First-principles data

With optPBE-vdW, we obtain for Nb_Zr (q = 0) in tetragonal Hf2ZrNbN4 (P4/mmm) (32-atom supercell, referenced to the pure elements) (remark: doubtful: it includes the strain energy of another functional's geometry) a ΔEf of 1.29 eV.
With r²SCAN, we obtain for orthorhombic YScGa (Pnma) an average DOS within approximately ±0.4 eV of the Fermi level of 0.904 states/eV per atom.
With GGA-PBEsol, we obtain for NiSe (P42/mnm) a heat of formation of -0.26 eV/atom. Measurements on NiSe (phase not stated) find a formation enthalpy of -14.1 kcal/mol (298 K).
Calculations on Hg substituting for Ga in Ir7Ga (Fm-3m) (1 in 4) with r²SCAN (remark: doubtful) yield an average DOS within approximately ±0.4 eV of the Fermi level of 0.764 states/eV per atom.
With GGA-PBEsol, we obtain for Pd_Bi (q = 0) in tetragonal ZrPd6Bi (P4/mmm) (supercell of 32 atoms) an average DOS within approximately ±0.4 eV of the Fermi level of 0.420 states/eV per atom.
Calculations on Sb substituting for Te in TaWS2Te2 (P-6m2) (1 in 8) with r2SCAN+D3(BJ) yield an average DOS within approximately ±0.4 eV of the Fermi level of 0.486 states/eV per atom.
With r²SCAN, we obtain for the (110) face of tetragonal TiPt (P4/mmm) (5.9 Å thick) a work function Φ of 4.36 eV.
With HSE, we obtain for the (010) face of monoclinic LaSbP2 (Cm) (4.0 Å thick) (remark: doubtful: the cells may differ in a second way, such as a distortion that only some of them made, so their differences needn't come from the stated change) a calculated smallest valence-to-conduction band gap at the same k-point of 0.983 eV.
Calculations on Sc2Ir3Sn2 (R3m) with r²SCAN yield an average DOS within approximately ±0.4 eV of the Fermi level of 0.380 states/eV per atom.
With r²SCAN, we obtain for Re_Zn (site 1 of 3) in 6H-ZnS (substitution level 1/18) a lattice parameter a of 3.811 Å, a lattice parameter c of 18.66 Å, an average distance from the impurity site to the 4 nearest atoms of 2.317 Å and a relative change in volume per atom of 0.092 %.
With HSE12, we obtain for the (001) face of monoclinic KAsF6 (C2/m) (4.2 Å thick) a calculated smallest valence-to-conduction band gap at the same k-point of 9.338 eV.
Calculations on monoclinic Cu4C4N4Se3S (Cm) with PET-OMAD-S (machine-learned potential) yield a modulus of rigidity (Hill average) of 15.57 GPa, a polycrystalline Young's modulus (Hill) of 42.10 GPa, a max. Γ phonon freq. (computed cell) of 2174 cm⁻¹, a mixing energy relative to CuCNS and CuCNSe in the P63mc structure of 2.220 meV/atom, an isotropic Poisson ratio (VRH) of 0.352 and an aggregate compressional wave velocity VP of 4.394 km s⁻¹.
Calculations on Mn_Mg (next to 12 Mg) in cubic Mg7Sb (Fm-3m) (substitution level 1/28) with r²SCAN yield a lattice parameter a of 8.927 Å, an average distance from the impurity site to the 12 nearest atoms of 3.096 Å and a relative change in volume per atom of -1.179 %.
Calculations on orthorhombic HfSn2GeO8 (Cmmm) with vdW-DF3-opt2 yield a calculated E_gap of 1.84 eV.
With vdW-DF-cx, we obtain for Sc_Cu in cubic Cu3N (substitution level 1/24) (remark: doubtful: the moment doesn't fit the electron count, so bands are partly filled on this k-mesh) a total magnetization of the cell of 0.695 μB and a max. atomic spin moment ms of 0.227 μB.
Calculations on the (100) surface of Sr2InAs2 (Cmc21) (6.5 Å film) with HSE yield a calculated E_gap of 0.00 eV.
With GAM, we obtain for V_Hf (q = 0) in hexagonal ScHfPt4In2 (P-6m2) (32-atom supercell, referenced to the pure elements) (remark: doubtful: it includes the strain energy of another functional's geometry) a ΔEf of 2.55 eV.
Calculations on Co_Nb (q = 0) in hexagonal TaNbCo4 (P-6m2) (36-atom supercell, referenced to the pure elements) with PET-OMat-S (machine-learned potential) yield a ΔEf of 0.39 eV.
Calculations on V_Pt (q = 0) (site 4 of 4) in tetragonal Nb2Pt9Au (P4/mmm) (supercell of 24 atoms) with HSE12s yield an average DOS within approximately ±0.4 eV of the Fermi level of 0.329 states/eV per atom.
With r2SCAN+D3(BJ), we obtain for the (11-20) face of rhombohedral Li2HCl (R-3m) (8.3 Å thick) (remark: doubtful: it includes the strain energy of another functional's geometry) a surface energy γ of 0.49 J/m2.
Calculations on the (010) face of monoclinic Cs2Li3I5 (C2/m) (9.3 Å thick) with HSE03+SOC yield a calculated smallest valence-to-conduction band gap at the same k-point of 4.324 eV.
With r²SCAN, we obtain for the (11-20) surface of YInSe3 (R3c) (3.5 Å film) a CBM depth below vacuum of 3.69 eV.
With HSE, we obtain for Se_i (q = 0) in monoclinic MnSe2O5 (C2/c) (supercell of 32 atoms) a largest host-atom relaxation distance of 0.810 Å.
Calculations on a film, in (110) orientation, of Rb2MnCu2Te4 (~8 Å thick, indexed on the ordered crystal's axes) with HSE yield a max. atomic spin moment ms of 3.963 μB.